Compound  Space group  System  Functional  Remark  Result
Rb4RhO4  #12  -  r2SCAN meta-GGA  -  volume 21.2 Å³ per atom
RbCrC2O6  R-3  -  HSE06 hybrid DFT  -  lattice constant a 4.799 Å; lattice constant c 19.38 Å
(110)-oriented FeNi3P2 surface  #15  13.5 Å film  BEEF-vdW  -  work function 5.00 eV
IrNiAg5  #8  -  DFT-LDA  -  calculated band gap 0.00 eV
LaFeIrSi2  #119  substitutional calcium on the lanthanum site, 1 in 5  r2SCAN meta-GGA  -  lattice constant a 4.088 Å; lattice constant c 10.09 Å; mean distance from the doped site to its 16 nearest neighbours 3.218 Å; change in volume per atom -1.103 %
Nb5WC2N4  #156  neutral vacant carbon site (next to 6 Nb), 48-atom cell  MGGAC  -  density of states within about 0.4 eV of the Fermi level 0.235 states/eV per atom
InAl5AsSb5  P3m1  Ge substituting for Al (site 1 of 5), 1 in 20  DFT (PBEsol)  doubtful: the moment doesn't fit the electron count, so bands are partly filled on this k-mesh  net spin moment of the cell 0.556 μB; largest spin moment on one atom 0.083 μB
PtPdSi  #129  substitutional gallium on the silicon site, 1 in 8  DFT (PBEsol)  -  substitution energy 0.03 eV
Sc8P3S4O  #166  substitutional iodine on the sulfur site (site 1 of 2), 1 in 8  DFT (PBEsol)  -  substitution energy 1.84 eV
alpha-strontium metasilicate  -  -  r2SCAN0  -  calculated widest gap near the Fermi level 7.545 eV; calculated gap between filled and empty levels 7.545 eV
D022 tantalum trialuminide  -  substitutional manganese on the tantalum site, 1 in 9  optB88-vdW  -  density of states within about 0.4 eV of the Fermi level 0.207 states/eV per atom; spin polarisation near the Fermi level 6.64 %; net spin moment of the cell 1.886 μB; largest spin moment on one atom 2.038 μB
(11-20)-oriented Ti2Mo3 surface  #166  6.6 Å film  r2SCAN+SOC  -  work function 4.66 eV
MnCo5Al4  P4/mmm  neutral Al vacancy (site 1 of 2), 40-atom cell  DFT (PBEsol)  -  density of states within about 0.4 eV of the Fermi level 0.596 states/eV per atom; spin polarisation near the Fermi level 33.75 %; net spin moment of the cell 15.29 μB; largest spin moment on one atom 2.457 μB
(11-20)-oriented CdGaSbTe surface  #160  8.8 Å film  r2SCAN+D3(BJ)  -  ionization potential 5.16 eV
In4AlP3Sb2  I-4m2  Ti substituting for In (next to 4 P), 1 in 12  r2SCAN meta-GGA  -  substitution energy -0.15 eV
(11-20)-oriented lead selenide surface  #194  6.3 Å film  BLYP  doubtful: it includes the strain energy of another functional's geometry  surface energy 0.35 J/m²
(11-20)-oriented NiPt surface  #156  4.0 Å film  DFT-LDA  -  net magnetic moment 0.65 μB per atom
wurtz-stannite Ag2CdGeS4  -  substitutional lead on the germanium site, 1 in 4  r2SCAN+rVV10  -  substitution energy 1.12 eV
Zr5Ti3N8  #123  -  AM05  -  density of states within about 0.4 eV of the Fermi level 0.384 states/eV per atom
V12Al3Ge  #47  neutral vanadium-on-aluminum antisite defect (site 2 of 2), 32-atom cell  r2SCAN meta-GGA  -  mean outward shift of the defect site's first shell of neighbours -0.028 Å; largest shift of a host atom 0.066 Å
CuGe2P3  #9  -  r2SCAN+D3(BJ)-ATM  -  formation energy -0.14 eV per atom
PbZnSeTe  #156  atomically thin sheet, 3 layers  SOGGA  doubtful  electron affinity 4.52 eV
(010)-oriented Rh3Zn2Al surface  #65  12.6 Å film  r2SCAN meta-GGA  -  surface energy 2.15 J/m²
(10-11)-oriented V5Co8 surface  #166  3.9 Å film  r2SCAN meta-GGA  doubtful  surface energy 2.72 J/m²
Co3PtCu4  P2/m  neutral Cu-on-Pt antisite, 32-atom cell, from the pure elements  PET-OMat-S (machine-learned potential)  -  formation energy 0.36 eV
(101)-oriented Y2Au2Sn surface  #136  10.7 Å film  HSE03  -  density of states within about 0.2 eV of the Fermi level 0.509 states/eV per atom
BaAl2Ti2O8  P-3  -  DFT (PBEsol)  doubtful  hole mass (harmonic mean over directions) 3.923 m_e
Ti2Pd2Sn  R-3m  (10-11) surface, 11.1 Å film  r2SCAN meta-GGA  -  density of states within about 0.2 eV of the Fermi level 0.591 states/eV per atom; spin polarisation near the Fermi level 32.14 %; largest spin moment on one atom 1.261 μB
(110)-oriented YbGa surface  #221  7.5 Å film  MS-PBEl  -  density of states within about 0.2 eV of the Fermi level 0.633 states/eV per atom
HFeO2  #1  neutral interstitial oxygen, 32-atom cell  r2SCAN+rVV10  -  net spin moment of the cell 0.000 μB; largest spin moment on one atom 3.933 μB
V3W3Mo2  Immm  (010) surface, 4.4 Å film  HSE06 hybrid DFT  doubtful: it includes the strain energy of another functional's geometry  surface energy 3.31 J/m²
(100)-oriented Cd2STe surface  #31  10.9 Å film  HSE06 hybrid DFT  -  ionization potential 6.10 eV